Simulation summary

Q: What does PBEsol+SOC give for CoPt4Zn [P4/mmm]?
A: The density of states within about 0.2 eV of the Fermi energy is 0.767 states/eV per atom, the maximum spin magnetic moment on a single atom is 1.896 μB and the magnitude of the largest atomic orbital magnetic moment is 0.064 μB.

Task: estimate the r2SCAN meta-GGA result for a (001) film of TiGe (about 9 Å thick, with Si for the outermost Ti).
Answer: density of states within about 0.2 eV of the Fermi energy 0.500 states/eV per atom

Q: What does r2SCAN+SOC give for SrYZn2Ga2 [P-3m1]?
A: The density of states within about 0.2 eV of the Fermi energy is 0.356 states/eV per atom.

Task: estimate the GGA-PBEsol result for the (100) face of BNTi2 [No. 63] (6.2 Å thick film).
Answer: density of states within about 0.2 eV of the Fermi energy 0.576 states/eV per atom

Task: estimate the r2SCAN meta-GGA result for a (001) film of Ge2IrLa (approx. thickness 9 Å, Cu instead of the outermost Ir).
Answer: density of states within about 0.2 eV of the Fermi energy 0.476 states/eV per atom

Task: estimate the HSE06 hybrid DFT result for Pd5Sn [No. 155].
Answer: density of states within about 0.2 eV of the Fermi energy 0.397 states/eV per atom

Task: estimate the r2SCAN meta-GGA result for the (110) face of Ge2PtTi [No. 26] (8.9 Å thick film).
Answer: density of states within about 0.2 eV of the Fermi energy 0.541 states/eV per atom

Task: estimate the GGA-PBEsol result for the (100) face of Ir3Zn [No. 44] (4.1 Å thick film).
Answer: density of states within about 0.2 eV of the Fermi energy 1.434 states/eV per atom

Q: What does r2SCAN+SOC give for the (100) face of Ir5V [No. 65] (7.6 Å thick film)?
A: The density of states within about 0.2 eV of the Fermi energy is 1.047 states/eV per atom.

Q: What does HSE06 hybrid DFT give for Au4Si [No. 20]?
A: The density of states within about 0.2 eV of the Fermi energy is 0.085 states/eV per atom.

Task: estimate the GGA-PBEsol result for the (100) face of AgAuIn [No. 107] (10.7 Å thick film).
Answer: density of states within about 0.2 eV of the Fermi energy 0.303 states/eV per atom

Q: What does mBEEF give for the (0001) face of S2Sc3 [No. 167] (5.8 Å thick film)?
A: The density of states within about 0.2 eV of the Fermi energy is 1.039 states/eV per atom.

Q: What does r2SCAN meta-GGA give for the (100) surface of Hf3Zr2Mn [Cmmm] (7.3 Å film)?
A: The density of states within about 0.2 eV of the Fermi energy is 1.467 states/eV per atom.

Task: estimate the r2SCAN meta-GGA result for AlNb5 [No. 65].
Answer: density of states within about 0.2 eV of the Fermi energy 0.854 states/eV per atom

Q: What does GGA-PBEsol give for the (11-20) face of CSc2 [No. 164] (11.5 Å thick film)?
A: The density of states within about 0.2 eV of the Fermi energy is 0.855 states/eV per atom.

Task: estimate the r2SCAN+rVV10 result for the (010) surface of HfPtSi2 [Pmn21] (17.1 Å film) (remark: doubtful).
Answer: density of states within about 0.2 eV of the Fermi energy 0.329 states/eV per atom

Task: estimate the GGA-PBEsol result for the (11-20) surface of ScSb [P63/mmc] (6.1 Å film) (remark: doubtful).
Answer: density of states within about 0.2 eV of the Fermi energy 0.556 states/eV per atom

Q: What does GGA-PBEsol give for Co7Nb2 [No. 12]?
A: The density of states within about 0.2 eV of the Fermi energy is 1.464 states/eV per atom, the spin polarization near EF is -46.66 %, the G_VRH is 90.07 GPa, the E_Hill is 239.6 GPa, the maximum spin magnetic moment on a single atom is 0.999 μB and the Poisson's ratio νH in the Hill approximation is 0.330.

Q: What does WC give for a (101) film of SbSc2 (ca. 7 Å thick)?
A: The density of states within about 0.2 eV of the Fermi energy is 1.301 states/eV per atom.

Q: What does HSE06 hybrid DFT give for a (110) film of HgTl (approx. thickness 11 Å, Zn instead of the outermost Hg)?
A: The density of states within about 0.2 eV of the Fermi energy is 0.398 states/eV per atom.

Task: estimate the GGA-PBEsol result for the (110) face of ε-NTi2 [No. 136] (3.5 Å thick film).
Answer: density of states within about 0.2 eV of the Fermi energy 0.846 states/eV per atom

Q: What does DFT-LDA give for the (11-20) face of Ag6Al [No. 148] (7.6 Å thick film)?
A: The density of states within about 0.2 eV of the Fermi energy is 0.360 states/eV per atom.

Task: estimate the r2SCAN meta-GGA result for the (11-20) face of CMo2NTa2 [No. 164] (9.3 Å thick film).
Answer: density of states within about 0.2 eV of the Fermi energy 0.558 states/eV per atom

Task: estimate the HISS result for CuPt2Sc4Zn [No. 166].
Answer: density of states within about 0.2 eV of the Fermi energy 0.419 states/eV per atom

Q: What does DFT-LDA give for the (11-20) face of AgBaGaMg [No. 160] (4.7 Å thick film)?
A: The density of states within about 0.2 eV of the Fermi energy is 0.621 states/eV per atom.

Q: What does optB88-vdW give for a (10-10) film of NbP3Ta2 (~10 Å thick ({11-20} of the parent hexagonal lattice), outermost Ta replaced by Mo)?
A: The density of states within about 0.2 eV of the Fermi energy is 0.625 states/eV per atom.

Task: estimate the SG4 result for GeSi2Ti6 [No. 189].
Answer: density of states within about 0.2 eV of the Fermi energy 0.623 states/eV per atom

Q: What does GGA-PBEsol give for the (11-20) surface of Sc2SeS [R3m] (9.1 Å film)?
A: The density of states within about 0.2 eV of the Fermi energy is 0.639 states/eV per atom.

Q: What does r2SCAN+SOC give for the (110) face of Ba2MgSr [No. 123] (18.3 Å thick film) (remark: doubtful)?
A: The density of states within about 0.2 eV of the Fermi energy is 1.290 states/eV per atom.

Task: estimate the HLE17 result for the (010) surface of CaLaO4 [Cm] (4.0 Å film).
Answer: density of states within about 0.2 eV of the Fermi energy 1.281 states/eV per atom

Q: What does HSE06 hybrid DFT give for Au2CaCuIn3Y2 [No. 38]?
A: The density of states within about 0.2 eV of the Fermi energy is 0.322 states/eV per atom.

Task: estimate the HSE06 hybrid DFT result for CuLuSi [No. 194].
Answer: density of states within about 0.2 eV of the Fermi energy 0.253 states/eV per atom